Sn2Ge3C (P3m1), (11-20) surface, 3.9 Å film by DFT (PBEsol) => electron affinity (EA) 4.21 eV
AlNNiO (P4/nmm, #129), (101) slab, 6.3 Å film by DFT (PBEsol) => electron affinity (EA) 4.30 eV
AlIn2N4Sc (I-4, #82), (100) slab, 4.8 Å film by DFT (r2SCAN) => electron affinity (EA) 3.63 eV
stannite CdCu2SiTe4 (I-42m, #121), (100) slab, 15.2 Å film by rVV10 => electron affinity (EA) 4.68 eV